DFT results

compound; symmetry; theory; result
Tl(HF)2(AsF6)F2; P21/c; r2SCAN+rVV10; "a-axis hole effective mass 1.1 m_0; m*h,b 1.2 m_0"
Tl₂Re₃S₆; C2/c; r²SCAN; "hole eff. mass (4° from a) 0.51 m_0; m*h,b 1.2 m_0; m* of holes at 4° from the normal to (001) 1.4 m_0"
Mg₂Al₄Si₅O₁₈; Cccm; r²SCAN; "c-axis hole effective mass 1.5 m_0; m*h,b 11 m_0; a-axis hole effective mass 18 m_0"
CuCoCrO₄; P4₁22; r2SCAN+U; "hole effective mass mh* in the (001) plane 4.7 m_0; c-axis hole effective mass 6.5 m_0"
Rb(NH₃)₂I; C2/c; r2SCAN+rVV10; "m*h,b 2.3 m_0; m* of holes at 7° from the normal to (001) 7.5 m_0; hole eff. mass (7° from a) 16 m_0"
RbCeGaS₄; P2₁/m; r2SCAN+rVV10; "m*h,b 0.27 m_0; a-axis hole effective mass 1.4 m_0; effective hole mass along the ab-plane normal 10 m_0"
K2CePuO4; P2/m; r2SCAN+U; "a-axis hole effective mass 8.2 m_0; m*h,b 18 m_0"
Rb₃MgMn₂F₉; P-3m1; r2SCAN+U; hole effective mass mh* in the (001) plane 20 m_0
C₁₂H₂₈N₂O₄Pd; P-1; r2SCAN+rVV10; a-axis hole effective mass 13 m_0
Ga₂ZrBr₄Cl₂; C2/m; r2SCAN+rVV10; "m* of holes at 18° from the normal to (001) 0.78 m_0; hole eff. mass (18° from a) 2.0 m_0; m*h,b 2.8 m_0"
KEr₂CuSe₄; Cmcm; r²SCAN; "a-axis hole effective mass 0.33 m_0; c-axis hole effective mass 1.2 m_0; m*h,b 2.8 m_0"
Bi₃SbS₆; Cmc2₁; r2SCAN+rVV10; "m*h,b 0.70 m_0; c-axis hole effective mass 1.9 m_0; a-axis hole effective mass 3.0 m_0"
K₃AsO₃S; R3c; r²SCAN; "hole effective mass mh* in the (001) plane 38 m_0; c-axis hole effective mass 13 m_0"
CrTiMoO6; P42nm; r2SCAN+U; "hole effective mass mh* in the (001) plane 2.3 m_0; c-axis hole effective mass 3.5 m_0"
RbScO₂; P6₃/mmc; r²SCAN; "hole effective mass mh* in the (001) plane 3.1 m_0; c-axis hole effective mass 3.2 m_0"
GdSiTe₃; R-3; r2SCAN+rVV10; "hole effective mass mh* in the (001) plane 2.8 m_0; c-axis hole effective mass 0.73 m_0"
Au(O₂)F; C222₁; r2SCAN+rVV10; "m*h,b 1.2 m_0; a-axis hole effective mass 2.9 m_0; c-axis hole effective mass 3.0 m_0"
CaV₄O₄(PO₄)₄; P-1; r2SCAN+U; "hole effective mass along a direction 13° from [011] 1.4 m_0; hole effective mass mh* at 9° from the (100) normal 2.7 m_0; hole effective mass along a direction 10° from [01−1] 10 m_0"
C₁₆H₁₈N₄O₂; P-1; r2SCAN+rVV10; "hole effective mass along a direction 28° from [1−11] 4.8 m_0; hole effective mass along a direction 17° from [11−1] 19 m_0; hole effective mass along a direction 21° from [011] 37 m_0"
HgCdNiF₆; P-31c; r2SCAN+U; "hole effective mass mh* in the (001) plane 16 m_0; c-axis hole effective mass 12 m_0"
Cs₂LaPrS₄; P2/m; r2SCAN+rVV10; "hole eff. mass (3° from a) 1.1 m_0; m*h,b 1.1 m_0; m* of holes at 3° from the normal to (001) 2.7 m_0"
Zn(HSeO₃)₂·4H₂O; C2/c; r2SCAN+rVV10; "hole effective mass at 12° from the c axis 3.2 m_0; hole effective mass mh* at 12° from the (100) normal 9.6 m_0; m*h,b 37 m_0"
Lu(SeO3)F; P21/m; r²SCAN; "a-axis hole effective mass 1.0 m_0; effective hole mass along the ab-plane normal 4.2 m_0; m*h,b 16 m_0"
TlFePuO₆; P-31c; r²SCAN; "hole effective mass mh* in the (001) plane 2.8 m_0; c-axis hole effective mass 31 m_0"